DFT results

Task: estimate the r2SCAN result for Ni3Al2 intermetallic (space group Fdd2).
Answer: product of resistivity and electron mean free path along the least favourable axis 24.3 ×10⁻¹⁶ Ω m²

Q: What does r2SCAN give for Ti2Sn intermetallic (space group I4/mmm)?
A: The product of resistivity and electron mean free path along the least favourable axis is 24.5 ×10⁻¹⁶ Ω m².

Q: What does r2SCAN give for orthorhombic MnCoSi (space group Pnma)?
A: The product of resistivity and electron mean free path along the least favourable axis is 35.0 ×10⁻¹⁶ Ω m² and the charge-current spin polarization Pj is 88 %.

Q: What does r2SCAN give for the yttrium nickel iridium germanide Y2NiIr3Ge4 (space group P-4m2)?
A: The product of resistivity and electron mean free path along the least favourable axis is 47.7 ×10⁻¹⁶ Ω m² and the charge-current spin polarization Pj is 13 %.

Task: estimate the r2SCAN result for Ti5Ta2Rh intermetallic (space group Fmm2).
Answer: product of resistivity and electron mean free path along the least favourable axis 9.44 ×10⁻¹⁶ Ω m²

Q: What does r2SCAN+rVV10 give for Ca4Au2Bi5 intermetallic (space group P2/m)?
A: The product of resistivity and electron mean free path along the least favourable axis is 39.3 ×10⁻¹⁶ Ω m².

Task: estimate the r2SCAN result for the chromium manganese antimonide CrMnSb2 (space group P-3m1).
Answer: product of resistivity and electron mean free path along the least favourable axis 18.8 ×10⁻¹⁶ Ω m² and charge-current spin polarization Pj 79 %

Q: What does r2SCAN give for La5Ru2Au2 (space group Cmce)?
A: The product of resistivity and electron mean free path along the least favourable axis is 52.6 ×10⁻¹⁶ Ω m².